DFT results

We ran PBEsol on AlTi2C MAX phase in P6_3/mmc, no. 194 and found that its electronic DOS in a window of about ±0.4 eV centered on the Fermi energy is 0.409 states/eV per atom.

We ran r2SCAN on ordered Sn0.2Ge0.2Si0.6 in R3m, no. 160 and found that its electronic DOS in a window of about ±0.4 eV centered on the Fermi energy is 0.042 states/eV per atom.

When the v_O^0 defect (site 2 of 3) in Fe4O3F5 in Amm2, no. 38 (24-site supercell) is calculated with PBE, the electronic DOS in a window of about ±0.4 eV centered on the Fermi energy is 0.483 states/eV per atom, the spin polarization around the Fermi energy is -7.47 %, the total magnetization of the cell is 1.144 Bohr magnetons and the maximum atom-resolved spin moment is 3.662 Bohr magnetons.

When Ga substituting for Zn (next to 6 Ge, 4 Ti and 2 Zn) in Zn3Ti2Ge3 in C2/m (1 in 9) is calculated with PBEsol, the electronic DOS in a window of about ±0.4 eV centered on the Fermi energy is 0.361 states/eV per atom.

We ran PBE on the N_i^0 defect in B1 hafnium monocarbide (32-site supercell) and found that its electronic DOS in a window of about ±0.4 eV centered on the Fermi energy is 0.190 states/eV per atom.

We ran PBE on the palladium nickel silicide PdNiSi in P-62m, no. 189 and found that its electronic DOS in a window of about ±0.4 eV centered on the Fermi energy is 0.234 states/eV per atom.

We ran PBEsol on the Ag_Cu defect in Cu-Bi compound CuBi2 in I4/mcm, no. 140 (1 out of 8) and found that its electronic DOS in a window of about ±0.4 eV centered on the Fermi energy is 0.483 states/eV per atom.

When the Au-Ag compound AuAg in R-3m, no. 166 is calculated with PBEsol, the electronic DOS in a window of about ±0.4 eV centered on the Fermi energy is 0.284 states/eV per atom.

We ran rSCAN on the sodium aluminum silicide NaAlSi in P4/nmm, no. 129 and found that its electronic DOS in a window of about ±0.4 eV centered on the Fermi energy is 0.110 states/eV per atom.

When the Bi_S defect (site 1 of 3) in MoTaS3Se in P3m1, no. 156 (1 out of 12) is calculated with r2SCAN+D3(BJ), the electronic DOS in a window of about ±0.4 eV centered on the Fermi energy is 0.266 states/eV per atom.

We ran rSCAN on Mn substituting for Ni in Ni2TlS2 in I4/mmm (1 in 10) and found that its electronic DOS in a window of about ±0.4 eV centered on the Fermi energy is 0.814 states/eV per atom, its spin polarization around the Fermi energy is -17.38 %, its total magnetization of the cell is 0.729 Bohr magnetons and its maximum atom-resolved spin moment is 3.013 Bohr magnetons.

We ran PBEsol on Ta2NbGe6 in C222 and found that its electronic DOS in a window of about ±0.4 eV centered on the Fermi energy is 0.337 states/eV per atom and its ΔE_mix vs. P6222 TaGe2 and P6222 NbGe2 is -1.191 meV/atom.

We ran PBE on the Ti-Ta-Ru compound TiTaRu2 in Fm-3m, no. 225 (remark: doubtful) and found that its electronic DOS in a window of about ±0.4 eV centered on the Fermi energy is 0.809 states/eV per atom.

When the Cr_Mn defect in Mn-Ni-Al compound MnNi2Al in Fm-3m, no. 225 (dopant: Cr, 12.5%) is calculated with PBEsol, the electronic DOS in a window of about ±0.4 eV centered on the Fermi energy is 0.722 states/eV per atom, the spin polarization around the Fermi energy is -22.23 %, the total magnetization of the cell is 31.41 Bohr magnetons and the maximum atom-resolved spin moment is 3.183 Bohr magnetons.

We ran PBE on Ga substituting for As (5-fold site) in LaIr2As2 in Cmme (1 in 12) and found that its electronic DOS in a window of about ±0.4 eV centered on the Fermi energy is 0.516 states/eV per atom.

We ran LDA on the v_Si^0 defect in NiSi2 (nickel disilicide) in Fm-3m, no. 225 (24-site supercell) and found that its electronic DOS in a window of about ±0.4 eV centered on the Fermi energy is 0.298 states/eV per atom.

We ran PBE on the Ta_Al^0 defect (next to 8 Al, 3 Nb and 1 Ta) in ordered Ta0.5Nb0.5Al3 in C2/m, no. 12 (24-site supercell) and found that its electronic DOS in a window of about ±0.4 eV centered on the Fermi energy is 0.323 states/eV per atom.

When Ti5NiBPb2 in Amm2, no. 38 is calculated with LDA, the electronic DOS in a window of about ±0.4 eV centered on the Fermi energy is 1.107 states/eV per atom and the maximum atom-resolved spin moment is 0.000 Bohr magnetons.

When the As_Te defect in MnTe (manganese(II) telluride) in P6_3/mmc, no. 194 (1 out of 16) is calculated with PBEsol, the electronic DOS in a window of about ±0.4 eV centered on the Fermi energy is 0.945 states/eV per atom, the spin polarization around the Fermi energy is -37.11 %, the total magnetization of the cell is 49.58 Bohr magnetons and the maximum atom-resolved spin moment is 3.382 Bohr magnetons.

When the Li-Cd-Pd compound Li2CdPd in Fm-3m, no. 225 is calculated with LAK, the electronic DOS in a window of about ±0.4 eV centered on the Fermi energy is 0.250 states/eV per atom.

We ran rev-vdW-DF2 on the Ta_Hf defect in HfWSTe3 in P3m1, no. 156 (1 out of 4) and found that its electronic DOS in a window of about ±0.4 eV centered on the Fermi energy is 0.492 states/eV per atom.

When the Se_Pt^0 defect (next to 3 S and 3 Se) in Pt3S2Se4 in P-3m1, no. 164 (36-site supercell) is calculated with LDA (remark: doubtful: the average over energy may be far from the value at the Fermi level itself, and can even change the other way), the electronic DOS in a window of about ±0.4 eV centered on the Fermi energy is 0.248 states/eV per atom.

When the v_Ta^0 defect (3-fold site) in NbTa2CN2 in P1, no. 1 (36-site supercell) is calculated with PBEsol, the electronic DOS in a window of about ±0.4 eV centered on the Fermi energy is 0.287 states/eV per atom.

When the v_Te^0 defect (site 1 of 4) in Mo3TiS4Te4 in P3m1, no. 156 (36-site supercell) is calculated with vdW-DF-cx, the electronic DOS in a window of about ±0.4 eV centered on the Fermi energy is 0.308 states/eV per atom.

We ran optB88-vdW on the v_W^0 defect (site 2 of 2) in a sheet of W2NbS3Se3 (27-site supercell) and found that its electronic DOS in a window of about ±0.4 eV centered on the Fermi energy is 0.447 states/eV per atom.

When CGeSi6 in P3m1, no. 156 is calculated with PBE, the electronic DOS in a window of about ±0.4 eV centered on the Fermi energy is 0.106 states/eV per atom.

We ran LDA on Ge3C in P-4m2, no. 115 and found that its electronic DOS in a window of about ±0.4 eV centered on the Fermi energy is 0.109 states/eV per atom.

We ran rSCAN on the v_Si^0 defect (next to 2 Mo, 5 Si and 3 W) in ordered W0.5Mo0.5Si2 in Cmmm, no. 65 (36-site supercell) and found that its electronic DOS in a window of about ±0.4 eV centered on the Fermi energy is 0.320 states/eV per atom.

When the Ag-Au-Sn compound Ag3Au3Sn2 in P-6m2, no. 187 is calculated with PBEsol (remark: doubtful), the electronic DOS in a window of about ±0.4 eV centered on the Fermi energy is 0.272 states/eV per atom.

When the Mo_Mn defect in MnSn2 (manganese distannide) in I4/mcm, no. 140 (dopant: Mo, 12.5%) is calculated with AM05, the electronic DOS in a window of about ±0.4 eV centered on the Fermi energy is 0.672 states/eV per atom, the spin polarization around the Fermi energy is -17.49 %, the total magnetization of the cell is 15.6 Bohr magnetons and the maximum atom-resolved spin moment is 2.576 Bohr magnetons.

We ran WC on the Bi_Ge defect (next to 2 Ge, 4 Ni and 2 Pd) in Ni3PdGe2Si2 in Pm, no. 6 (dopant: Bi, 25%) and found that its electronic DOS in a window of about ±0.4 eV centered on the Fermi energy is 0.370 states/eV per atom.

When As substituting for Sn (next to 2 Ge and 2 Sn) in Sn2GeSi in Pmm2 (under +0.5% of biaxial strain in the (001) plane ({001} on the underlying tetragonal axes), 12.5% As) is calculated with LDA, the electronic DOS in a window of about ±0.4 eV centered on the Fermi energy is 0.180 states/eV per atom.